DFT results

Q: What does DFT (r2SCAN) give for Ru2PdGa3 [Cmmm, no. 65]?
A: The real permittivity ε′ at 633 nm is 5.6 and the imaginary part of the dielectric function at 633 nm is 20.

Task: estimate the DFT (r2SCAN) result for Sc4BiAsTe2 [P2/m].
Answer: real permittivity ε′ at 633 nm 6.4 and imaginary part of the dielectric function at 633 nm 9.3

Task: estimate the r²SCAN+rVV10 result for BaZnBiF [P4/nmm, no. 129].
Answer: real permittivity ε′ at 633 nm 18 and imaginary part of the dielectric function at 633 nm 2.4

Q: What does DFT (r2SCAN) give for BaCoRuP2 [I-4m2, no. 119]?
A: The real permittivity ε′ at 633 nm is 1.9 and the imaginary part of the dielectric function at 633 nm is 14.

Q: What does DFT (r2SCAN) give for La3Ge5 [Cmcm, no. 63]?
A: The real permittivity ε′ at 633 nm is 7.7 and the imaginary part of the dielectric function at 633 nm is 16.

Q: What does DFT (r2SCAN) give for MgIn6Sn [P4/mmm]?
A: The real permittivity ε′ at 633 nm is -44 and the imaginary part of the dielectric function at 633 nm is 18.

Q: What does DFT (r2SCAN) give for Ba2Pd6AlGe [C2/m]?
A: The real permittivity ε′ at 633 nm is 3.5 and the imaginary part of the dielectric function at 633 nm is 18.

Q: What does DFT (r2SCAN) give for Zr6PtZn [I4/mmm, no. 139]?
A: The real permittivity ε′ at 633 nm is -10 and the imaginary part of the dielectric function at 633 nm is 25.

Task: estimate the DFT (r2SCAN) result for HfRhPt2 [P4/mmm, no. 123].
Answer: real permittivity ε′ at 633 nm 12 and imaginary part of the dielectric function at 633 nm 26

Q: What does DFT (r2SCAN) give for Pd7ZnAs2 [I4/mmm, no. 139]?
A: The real permittivity ε′ at 633 nm is -6.6 and the imaginary part of the dielectric function at 633 nm is 17.

Task: estimate the r²SCAN+rVV10 result for LaBi2Cu2O4Te2 [I4/mmm, no. 139].
Answer: real permittivity ε′ at 633 nm 7.9 and imaginary part of the dielectric function at 633 nm 3.0

Q: What does r²SCAN+rVV10 give for In4As3S [I-42m]?
A: The real permittivity ε′ at 633 nm is 7.5 and the imaginary part of the dielectric function at 633 nm is 0.47.

Task: estimate the DFT (r2SCAN) result for FePt4Au [P4/mmm, no. 123].
Answer: real permittivity ε′ at 633 nm -14 and imaginary part of the dielectric function at 633 nm 24

Task: estimate the DFT (r2SCAN) result for VMn2Al3 [P4mm].
Answer: real permittivity ε′ at 633 nm 4.4 and imaginary part of the dielectric function at 633 nm 19

Task: estimate the DFT (r2SCAN) result for BiPtSe [P3m1].
Answer: real permittivity ε′ at 633 nm 0.91 and imaginary part of the dielectric function at 633 nm 18

Q: What does DFT (r2SCAN) give for BaMg3Rh2 [P6/mmm, no. 191]?
A: The real permittivity ε′ at 633 nm is 2.1 and the imaginary part of the dielectric function at 633 nm is 10.

Task: estimate the DFT (r2SCAN) result for Ti3P [I-4].
Answer: real permittivity ε′ at 633 nm -0.80 and imaginary part of the dielectric function at 633 nm 22

Q: What does DFT (r2SCAN) give for CaPtInGa [C2/m, no. 12]?
A: The real permittivity ε′ at 633 nm is -2.5 and the imaginary part of the dielectric function at 633 nm is 16.

Task: estimate the DFT (r2SCAN) result for CaAg2P2 [I4/mmm, no. 139].
Answer: real permittivity ε′ at 633 nm 4.5 and imaginary part of the dielectric function at 633 nm 13

Q: What does DFT (r2SCAN) give for PdInTe [F-43m, no. 216]?
A: The real permittivity ε′ at 633 nm is 21 and the imaginary part of the dielectric function at 633 nm is 12.

Q: What does DFT (r2SCAN) give for Sr3GaAl3 [C2/m, no. 12]?
A: The real permittivity ε′ at 633 nm is 0.41 and the imaginary part of the dielectric function at 633 nm is 16.

Task: estimate the DFT (r2SCAN) result for Ti2Pd9In [P4/mmm, no. 123].
Answer: real permittivity ε′ at 633 nm -4.7 and imaginary part of the dielectric function at 633 nm 44

Q: What does DFT (r2SCAN) give for Rh3Ir [I4/mmm, no. 139]?
A: The real permittivity ε′ at 633 nm is -36 and the imaginary part of the dielectric function at 633 nm is 37.

Q: What does DFT (r2SCAN) give for Ca2Au4GaAl3 [P-4m2, no. 115]?
A: The real permittivity ε′ at 633 nm is -12 and the imaginary part of the dielectric function at 633 nm is 16.